Relaxed structures from a DFT study of an ordered monolayer of the carboxylic acid C12H22O2 (R-COOH → RCOO* + ½ H2, R = undec-10-enyl) on bare Mo(110)

They can include metastable forms, forms that only their symmetry keeps from distorting, and reference structures, such as a clean host or a free molecule. Many lattices were held, and may come from another functional. Learned potentials proposed many of the starting structures, and made any amorphous part.

A slab (12 C, 21 H, 12 Mo and 2 O atoms), relaxed in rev-vdW-DF2 with the first 6 atoms held:
47
Lattice="0.9076 5.1342 0 -3.6304 2.5671 0 0 0 42" pbc="T T F"
Mo -1.815 1.284 1
Mo -2.723 3.851 1
Mo 0 3.851 1
Mo 0 0 3.223
Mo -0.908 2.567 3.223
Mo -1.815 5.134 3.223
Mo -1.8 1.294 5.436
Mo -0.013 3.845 5.437
Mo -2.722 3.851 5.474
Mo -2.711 7.686 7.542
Mo -1.88 5.151 7.59
Mo -0.924 2.534 7.803
O -0.353 1.101 9.335
O -1.664 3.954 9.341
C -2.903 4.486 9.622
H -1.797 6.9 10.799
H -0.359 3.126 10.989
C -3.041 5.135 10.98
H -0.943 5.481 11.407
C -1.902 6.024 11.466
H -3.171 4.29 11.688
H 0.509 4.476 12.94
C -2.172 6.472 12.906
H -1.799 3.091 12.951
H -1.016 1.608 13.499
C -1.969 2.171 13.543
H -2.347 5.576 13.534
C -2.265 2.545 14.996
H -3.225 3.095 15.048
H -1.015 4.313 15.073
H -0.205 2.834 15.591
H -1.513 6.754 15.585
C -1.166 3.381 15.653
C -1.456 3.73 17.113
H -2.412 4.288 17.176
H -0.2 5.495 17.214
H -1.619 2.8 17.691
H 0.613 4.003 17.694
C -0.347 4.549 17.772
C -0.631 4.864 19.249
H -1.587 5.421 19.311
H -0.244 1.513 19.428
H -0.777 3.923 19.808
C -0.457 0.541 19.895
C -3.375 2.73 20.959
H -2.592 3.362 21.383
H -2.645 6.903 21.452

A slab (12 C, 21 H, 12 Mo and 2 O atoms), relaxed in rev-vdW-DF2 with the first 6 atoms held:
47
Lattice="0.9076 5.1342 0 -3.6304 2.5671 0 0 0 42" pbc="T T F"
Mo -1.815 1.284 1
Mo -2.723 3.851 1
Mo 0 3.851 1
Mo 0 0 3.223
Mo -0.908 2.567 3.223
Mo -1.815 5.134 3.223
Mo -2.727 3.832 5.437
Mo 0 3.864 5.437
Mo -0.908 6.417 5.477
Mo -0.886 2.562 7.542
Mo -1.853 5.194 7.592
Mo -3.603 2.588 7.805
O -2.055 2.54 9.336
O -0.652 5.388 9.342
C -1.564 6.383 9.622
H 0.135 1.994 10.754
H 0.581 4.459 10.988
C -2.224 6.299 10.978
H -1.9 4.199 11.415
C -2.721 4.936 11.447
H -1.466 6.679 11.695
H -0.71 0.583 12.85
C 0.346 2.484 12.868
H -0.531 3.162 12.855
C -0.042 1.157 13.519
H -2.535 5.55 13.515
H -2.762 3.108 13.634
H -1.742 1.73 14.719
C -0.723 1.335 14.879
H -0.209 4.347 15.075
H -0.187 2.109 15.46
C 0.108 5.191 15.715
H -2.507 7.508 16.075
H -1.882 5.349 16.544
C -0.84 5.296 16.911
H -0.864 3.178 17.387
H -1.567 1.112 17.451
C -0.708 4.142 17.905
H 0.326 4.119 18.296
H -2.732 4.223 18.707
C -1.691 4.266 19.077
H -1.559 5.276 19.516
C -1.498 3.244 20.156
H -3.522 2.658 20.406
H -0.468 3.099 20.511
C -2.48 2.535 20.722
H -2.288 1.825 21.529

A slab (12 C, 21 H, 12 Mo and 2 O atoms), relaxed in rev-vdW-DF2 with the first 6 atoms held:
47
Lattice="0.9076 5.1342 0 -3.6304 2.5671 0 0 0 42" pbc="T T F"
Mo -1.815 1.284 1
Mo -2.723 3.851 1
Mo 0 3.851 1
Mo 0 0 3.223
Mo -0.908 2.567 3.223
Mo -1.815 5.134 3.223
Mo -2.724 3.864 5.438
Mo -0.913 6.399 5.437
Mo 0.001 3.852 5.476
Mo -3.616 2.56 7.551
Mo -0.943 2.623 7.581
Mo -1.788 5.162 7.802
O 0.251 2.81 9.341
O -0.26 5.086 9.361
C -0.68 3.794 9.609
H -2.536 3.469 10.684
C -1.462 3.593 10.904
H -1.11 2.643 11.345
H -1.662 5.681 11.41
C -1.277 4.759 11.882
H -0.198 4.932 12.055
H -3.047 4.301 13.051
C -1.978 4.544 13.222
H -2.354 6.637 13.597
H -1.542 3.668 13.742
C -1.875 5.782 14.114
H -0.807 6.061 14.224
H 0.079 2.744 15.407
C -2.493 5.627 15.503
H 0.678 5.154 15.777
H -1.98 4.811 16.048
C -2.417 6.918 16.319
H -2.267 2.114 16.372
H -0.403 3.906 17.695
C 0.655 4.235 17.736
H -0.719 1.203 17.974
H -2.434 6.009 18.287
C -0.155 0.415 18.511
H -2.731 3.322 18.523
H -0.82 5.14 19.942
C 0.244 5.453 19.957
H -1.092 2.468 20.271
H 0.798 4.662 20.495
C -0.534 1.62 20.691
C 0.222 1.814 21.775
H -2.833 3.563 22.221
H 0.292 2.79 22.261

A slab (24 C, 42 H, 28 Mo and 4 O atoms), relaxed in rev-vdW-DF2 with the first 14 atoms held:
98
Lattice="-9.076 2.5671 0 -0.9076 -5.1342 0 0 0 42" pbc="T T F"
Mo -2.723 -3.851 1
Mo -9.076 -1.284 1
Mo -6.353 -1.284 1
Mo -3.63 -1.284 1
Mo -0.908 -1.284 1
Mo -7.261 1.283 1
Mo -4.538 1.284 1
Mo -7.261 -2.567 3.223
Mo -4.538 -2.567 3.223
Mo -1.815 -2.567 3.223
Mo -8.168 0 3.223
Mo -5.446 0 3.223
Mo -2.723 0 3.223
Mo 0 0 3.223
Mo -0.921 -1.296 5.444
Mo -7.26 1.286 5.421
Mo -4.565 1.273 5.434
Mo -2.712 -3.833 5.456
Mo -9.078 -1.28 5.477
Mo -6.35 -1.297 5.477
Mo -3.616 -1.295 5.472
Mo -9.935 -2.561 7.608
Mo -4.504 -2.61 7.616
Mo -5.409 0.031 7.629
Mo -2.72 0.01 7.556
Mo -8.137 0.051 7.557
Mo -7.284 -2.569 7.7
Mo -1.75 -2.522 7.794
O -4.777 -1.26 9.284
O -7.69 -1.164 9.307
O -2.44 -1.144 9.343
O -0.954 -3.955 9.378
C -8.79 -1.975 9.566
C -3.585 -1.892 9.579
H -4.223 1.092 10.434
H -9.239 0.863 10.528
H -6.84 1.671 10.672
H -2.685 -3.347 10.82
C -8.605 -2.784 10.837
C -3.534 -2.647 10.882
C -4.801 -3.397 11.273
C -8.901 1.553 11.323
H -5.622 -2.68 11.457
H -0.675 -0.333 11.51
H -8.283 -2.066 11.622
H -3.278 -1.912 11.671
H -5.293 -0.486 12.211
H -2.837 0.154 12.28
H -1.088 -3.254 12.384
H -7.753 0.047 12.365
C -3.64 0.882 12.512
C -8.571 0.758 12.589
C -4.867 0.135 13.025
C -0.69 -2.573 13.158
H -4.147 -3.616 13.324
H -5.654 0.863 13.296
H -1.507 -1.86 13.383
H -8.172 1.442 13.366
H -6.212 -2.101 14.018
H -3.76 -1.472 13.961
H -1.965 -4.815 14.193
H -8.627 -1.529 14.192
C -4.544 -0.739 14.237
C -9.44 -0.811 14.415
C -5.748 -1.482 14.811
C -1.567 -4.137 14.973
H -4.095 -0.109 15.028
H -6.52 -0.749 15.112
H -2.381 -3.418 15.191
H -9.038 -0.133 15.195
H -4.622 -3.1 15.696
H -6.156 1.409 15.821
C -5.39 -2.364 16.006
H -1.93 -1.274 16.019
H -8.618 2.033 16.021
C -1.258 -4.943 16.234
C -6.583 -3.105 16.604
H -4.915 -1.747 16.792
C -1.569 -0.553 16.777
H -7.349 -2.378 16.93
H -2.397 0.164 16.931
H -0.86 -4.269 17.018
H -4.504 0.428 17.456
H -7.019 -0.217 17.633
C -5.284 1.14 17.792
H -2.82 -2.887 17.954
H -0.447 -1.976 17.956
C -1.3 -1.285 18.1
C -6.434 0.366 18.359
H -5.73 -3.376 18.583
C -2.496 -2.048 18.586
H -0.983 -0.555 18.868
C -6.783 0.331 19.647
C -3.195 -1.761 19.687
H -4.073 -2.34 19.981
H -7.634 -0.258 19.996
H -2.912 -0.929 20.34
H -6.227 0.896 20.401

A slab (24 C, 42 H, 28 Mo and 4 O atoms), relaxed in rev-vdW-DF2 with the first 14 atoms held:
98
Lattice="0 7.7012 0 -6.3532 2.5671 0 0 0 42" pbc="T T F"
Mo -1.815 1.284 1
Mo -5.446 3.851 1
Mo -2.723 3.851 1
Mo 0 3.851 1
Mo -3.63 6.418 1
Mo -0.908 6.418 1
Mo -4.538 8.985 1
Mo 0 0 3.223
Mo -3.63 2.567 3.223
Mo -0.908 2.567 3.223
Mo -4.538 5.134 3.223
Mo -1.815 5.134 3.223
Mo -5.446 7.701 3.223
Mo -2.723 7.701 3.223
Mo -1.848 1.278 5.422
Mo -2.715 3.872 5.442
Mo -4.499 8.983 5.437
Mo -0.01 3.849 5.466
Mo -5.451 3.854 5.47
Mo -3.617 6.387 5.469
Mo -0.92 6.428 5.466
Mo -5.408 7.723 7.5
Mo -0.066 7.711 7.52
Mo -3.676 2.586 7.633
Mo -0.963 2.581 7.624
Mo -4.523 5.122 7.655
Mo -1.793 5.167 7.72
Mo -2.699 7.693 7.723
O -0.272 5.088 9.307
O -5.975 5.401 9.283
C -0.606 3.768 9.577
O -3.976 2.313 9.692
O -3.195 7.91 9.779
C -3.819 8.899 10.303
H -3.161 4.464 10.66
H -1.578 2.518 11.013
C -1.213 3.558 10.952
H -0.03 6.979 11.115
H -1.926 5.583 11.257
C -2.306 4.549 11.357
H -0.368 3.631 11.671
H -4.783 7.69 11.739
C -4.454 8.739 11.652
H -5.258 3.045 11.759
C -5.61 9.709 11.889
H -3.671 8.879 12.422
H -4.765 5.144 12.531
C -2.786 4.314 12.795
H -3.128 3.267 12.905
H -1.835 7.696 12.858
H -3.566 6.303 13.114
C -3.91 5.259 13.227
C -6.206 9.525 13.278
H -0.698 1.246 13.379
H -0.197 5.912 13.4
H -1.931 4.425 13.492
C -1.013 7.903 13.57
H -5.415 9.675 14.039
H -0.08 3.135 14.405
C -4.389 5.044 14.666
H -3.573 8.331 14.712
H -4.676 3.984 14.807
H -5.313 6.996 14.838
C -1.509 7.769 15.007
H -2.503 1.992 15.07
C -5.569 5.941 15.054
H -1.764 6.71 15.206
C -2.716 8.64 15.34
H -3.546 5.226 15.363
H -0.679 0.313 15.698
H -1.728 3.727 16.218
C -5.992 5.822 16.521
H -0.725 5.134 16.578
H -5.224 8.928 16.551
H -4.271 2.686 16.828
H -6.178 4.76 16.773
C -3.112 8.555 16.812
C -0.889 4.075 16.851
H -3.247 7.493 17.096
C -4.383 9.333 17.144
H -5.156 6.143 17.171
H -2.275 1.222 17.436
H -3.451 4.384 17.96
C -1.308 3.988 18.326
H -0.565 7.028 18.374
H -1.396 2.916 18.591
C -2.613 4.67 18.61
C -4.744 9.283 18.635
H -4.801 8.217 18.936
C -6.049 9.952 18.944
H -0.516 4.4 18.977
H -3.936 2.034 19.238
C -2.831 5.568 19.576
H -3.82 6.007 19.73
C -6.223 3.22 19.846
H -0.854 1.088 20.035
H -2.034 5.892 20.25
H -5.387 3.608 20.436

A slab (24 C, 42 H, 28 Mo and 4 O atoms), relaxed in rev-vdW-DF2 with the first 14 atoms held:
98
Lattice="0 7.7012 0 -6.3532 2.5671 0 0 0 42" pbc="T T F"
Mo -1.815 1.284 1
Mo -5.446 3.851 1
Mo -2.723 3.851 1
Mo 0 3.851 1
Mo -3.63 6.418 1
Mo -0.908 6.418 1
Mo -4.538 8.985 1
Mo 0 0 3.223
Mo -3.63 2.567 3.223
Mo -0.908 2.567 3.223
Mo -4.538 5.134 3.223
Mo -1.815 5.134 3.223
Mo -5.446 7.701 3.223
Mo -2.723 7.701 3.223
Mo -5.406 3.848 5.438
Mo -2.757 3.847 5.423
Mo -3.624 6.441 5.443
Mo -1.828 1.294 5.467
Mo -0.004 3.852 5.47
Mo -0.919 6.416 5.466
Mo -4.525 8.953 5.469
Mo -6.315 2.587 7.501
Mo -0.974 2.572 7.519
Mo -1.87 5.145 7.624
Mo -4.586 5.152 7.637
Mo -3.607 2.559 7.718
Mo -5.43 7.688 7.657
Mo -2.703 7.728 7.722
O -0.533 5.4 9.282
O -1.178 7.655 9.31
C -1.514 6.336 9.58
O -4.88 4.866 9.694
O -4.066 2.775 9.782
C -4.703 3.754 10.307
H -4.077 6.999 10.678
H -2.464 5.078 11.023
C -2.114 6.124 10.958
H -0.915 1.803 11.131
H -2.856 8.138 11.265
C -3.219 7.099 11.369
H -5.645 2.533 11.745
C -5.328 3.586 11.66
H -1.266 6.209 11.673
H -6.156 5.583 11.776
C -0.141 1.973 11.903
H -4.542 3.731 12.426
H -5.683 7.647 12.558
C -3.685 6.859 12.812
H -2.726 2.476 12.883
H -4.002 5.805 12.927
H -4.505 8.831 13.132
C -4.827 7.78 13.248
C -0.73 1.776 13.293
H -1.054 0.724 13.414
H -1.612 3.749 13.398
H -2.828 6.991 13.502
C -1.905 2.699 13.591
H -6.292 4.505 14.052
H -0.997 5.613 14.432
H -4.466 3.086 14.735
C -5.293 7.559 14.691
H -5.559 6.494 14.835
H -6.251 9.493 14.863
C -2.394 2.554 15.029
H -3.417 4.461 15.102
C -0.135 5.867 15.081
H -2.629 1.49 15.227
C -3.614 3.404 15.366
H -4.452 7.759 15.383
H -1.566 2.813 15.718
H -2.648 6.201 16.238
C -0.557 5.742 16.547
H -6.123 3.683 16.574
H -1.656 7.613 16.607
C -4.012 3.306 16.837
H -0.733 4.678 16.799
H -5.167 5.14 16.855
C -1.814 6.552 16.875
H -4.149 2.242 17.112
C -5.281 4.085 17.17
H -6.077 8.638 17.198
H -3.175 3.669 17.466
H -4.386 6.842 17.995
C -2.237 6.46 18.349
H -1.46 1.803 18.389
H -2.328 5.387 18.611
C -3.542 7.144 18.631
C -5.645 4.033 18.659
C -0.591 2.148 18.966
H -5.713 2.967 18.956
H -1.447 6.87 19.003
H -4.834 4.475 19.265
C -3.753 8.067 19.574
H -4.741 8.509 19.724
C -0.76 3.115 19.872
H -1.742 3.558 20.057
H -2.95 8.411 20.232
H -6.278 6.058 20.47

A slab (12 C, 21 H, 16 Mo and 2 O atoms), relaxed in rev-vdW-DF2 with the first 8 atoms held:
51
Lattice="-5.4456 0 0 -0.9076 -5.1342 0 0 0 42" pbc="T T F"
Mo -5.446 -3.851 1
Mo -2.723 -3.851 1
Mo -3.63 -1.284 1
Mo -0.908 -1.284 1
Mo -4.538 -2.567 3.223
Mo -1.815 -2.567 3.223
Mo -2.723 0 3.223
Mo 0 0 3.223
Mo -3.602 -1.274 5.445
Mo -0.907 -1.296 5.432
Mo -5.458 -3.843 5.471
Mo -2.73 -3.836 5.48
Mo -4.57 -2.545 7.628
Mo -2.744 -0.054 7.619
Mo -0.08 -0.038 7.585
Mo -1.813 -2.585 7.701
O -4.42 -3.938 9.25
O -1.321 -3.906 9.346
C -5.578 -3.217 9.548
H -1.385 -0.887 10.288
H -4.537 -1.902 10.844
C -5.482 -2.475 10.86
C -1.205 -1.543 11.163
H -2.129 -2.13 11.311
H -5.384 -3.236 11.661
H -3.032 -4.128 11.771
H -5.399 -0.154 12.235
C -0.921 -0.673 12.387
C -2.908 -4.765 12.667
H -2.975 -0.134 12.823
H -3.752 -2.167 13.348
H -0.784 -1.315 13.278
H -1.601 -3.41 13.732
C -2.579 -3.906 13.888
C -3.635 -2.85 14.209
H -4.618 -3.345 14.343
H -2.443 -4.56 14.771
H -4.543 -0.304 15.053
H -2.349 -1.512 15.328
C -3.31 -2.045 15.467
H -5.366 -1.598 15.936
C -4.405 -1.054 15.854
H -3.142 -2.746 16.308
H -4.16 -4.8 17.084
C -4.125 -0.338 17.183
C -6.214 -4.709 17.702
H -0.808 -0.133 17.731
H -3.841 -1.104 17.933
C -0.748 -3.446 18.134
H -5.27 -2.861 18.133
H -1.643 -2.953 18.52

A slab (12 C, 21 H, 16 Mo and 2 O atoms), relaxed in rev-vdW-DF2 with the first 8 atoms held:
51
Lattice="-5.4456 0 0 -0.9076 -5.1342 0 0 0 42" pbc="T T F"
Mo -5.446 -3.851 1
Mo -2.723 -3.851 1
Mo -3.63 -1.284 1
Mo -0.908 -1.284 1
Mo -4.538 -2.567 3.223
Mo -1.815 -2.567 3.223
Mo -2.723 0 3.223
Mo 0 0 3.223
Mo -3.657 -1.294 5.445
Mo -0.909 -1.27 5.432
Mo -5.439 -3.863 5.48
Mo -2.711 -3.86 5.472
Mo -4.523 -2.514 7.62
Mo -1.728 -2.528 7.589
Mo -2.695 -0.016 7.629
Mo -0.908 -5.123 7.697
O -3.727 -3.767 9.256
O -1.382 -3.796 9.338
C -2.571 -4.488 9.55
H -3.333 -1.406 10.306
H -0.889 -0.869 10.821
C -1.694 -0.114 10.858
C -3.031 -0.78 11.168
H -3.816 -0.007 11.27
H -2.332 -4.534 11.664
H -4.617 -2.941 11.848
H -2.186 -2.416 12.295
C -2.977 -1.651 12.421
C -4.309 -2.337 12.724
H -5.096 -1.569 12.853
H -2.671 -1.04 13.293
H -5.883 -4.54 13.425
H -3.467 -3.981 13.851
C -4.26 -3.218 13.972
C -5.586 -3.91 14.287
H -0.937 -3.148 14.391
H -3.954 -2.603 14.841
H -0.78 -0.988 15.012
H -3.821 -0.387 15.453
C -5.533 -4.767 15.551
C -0.498 -0.339 15.864
H -2.219 -4.731 15.964
H -5.245 -4.136 16.414
H -2.032 -2.592 16.589
H -5.016 -1.882 17.041
C -0.424 -1.182 17.144
C -1.673 -1.964 17.416
H -0.188 -0.534 18.007
C -2.358 -1.956 18.562
H -3.258 -2.56 18.699
H -2.04 -1.343 19.411

A slab (12 C, 21 H, 16 Mo and 2 O atoms), relaxed in rev-vdW-DF2 with the first 8 atoms held:
51
Lattice="5.4456 0 0 -1.8152 5.1342 0 0 0 42" pbc="T T F"
Mo 0.908 1.284 1
Mo 3.63 1.284 1
Mo 0 3.851 1
Mo 2.723 3.851 1
Mo 0 0 3.223
Mo 2.723 0 3.223
Mo -0.908 2.567 3.223
Mo 1.815 2.567 3.223
Mo 2.732 3.839 5.416
Mo 0.898 1.295 5.467
Mo 3.625 1.289 5.49
Mo 0.01 3.866 5.454
Mo 1.78 2.645 7.628
Mo 3.615 4.989 7.567
Mo 2.639 0.037 7.652
Mo -0.857 2.525 7.71
O 5.036 1.1 9.283
O 1.926 1.373 9.308
C 0.676 1.932 9.544
H 1.419 4.534 10.297
C 0.516 2.65 10.863
H -0.533 2.996 10.899
C 1.434 3.83 11.151
H 2.484 3.496 11.252
H 0.622 1.884 11.658
H 3.481 1.382 11.849
H -0.107 4.809 12.289
C 0.967 4.56 12.41
C 3.545 0.707 12.722
H 4.621 0.478 12.858
H 1.019 3.875 13.279
H 3.669 3.409 13.461
H 1.93 1.625 13.828
C 3.009 1.411 13.969
C 3.737 2.707 14.315
H -0.628 2.498 14.446
H 3.064 0.721 14.833
H 0.208 0.257 15.096
H 2.116 3.595 15.441
C 3.196 3.38 15.576
C -1.52 4.673 15.933
H -0.437 4.47 16.047
H 3.255 2.673 16.425
H 0.349 2.269 16.746
H 4.128 0.356 17.119
C 5.22 0.19 17.223
C 0.452 1.493 17.518
H 3.541 4.629 18.072
C 1.178 1.76 18.607
H 1.661 2.729 18.752
H 1.312 1.016 19.398

A slab (12 C, 21 H, 16 Mo and 2 O atoms), relaxed in rev-vdW-DF2 with the first 8 atoms held:
51
Lattice="-5.4456 0 0 -0.9076 -5.1342 0 0 0 42" pbc="T T F"
Mo -5.446 -3.851 1
Mo -2.723 -3.851 1
Mo -3.63 -1.284 1
Mo -0.908 -1.284 1
Mo -4.538 -2.567 3.223
Mo -1.815 -2.567 3.223
Mo -2.723 0 3.223
Mo 0 0 3.223
Mo -2.732 -3.848 5.425
Mo -5.461 -3.861 5.458
Mo -3.607 -1.3 5.475
Mo -0.898 -1.3 5.481
Mo -3.548 -5.105 7.645
Mo -0.928 -5.042 7.581
Mo -4.432 -2.558 7.645
Mo -1.747 -2.594 7.696
O -4.314 -0.983 9.132
O -2.033 -1.272 9.339
C -3.277 -1.886 9.504
H -5.111 -3.78 10.254
H -2.663 -3.334 10.901
C -3.438 -2.548 10.851
C -4.81 -3.159 11.122
H -5.571 -2.361 11.202
H -3.186 -1.799 11.631
H -0.1 -0.163 11.781
H -4.02 -4.808 12.261
C -4.801 -4.031 12.376
C -6.142 -4.705 12.665
H -1.476 -3.933 12.805
H -4.498 -3.426 13.253
H -1.372 -1.778 13.347
H -4.401 -1.233 13.772
C -5.19 -0.467 13.902
C -1.073 -1.156 14.213
H -1.866 -0.392 14.324
H -5.788 -4.997 14.778
H -2.636 -3.359 14.923
H -5.67 -2.781 15.368
C -1.024 -2.022 15.471
C -2.347 -2.721 15.781
H -3.153 -1.972 15.889
H -0.73 -1.399 16.338
H -3.911 -4.958 16.499
H -1.439 -4.288 16.939
C -2.279 -3.575 17.053
C -3.539 -4.337 17.327
H -2.027 -2.937 17.919
C -4.224 -4.316 18.474
H -5.134 -4.904 18.611
H -3.894 -3.709 19.322
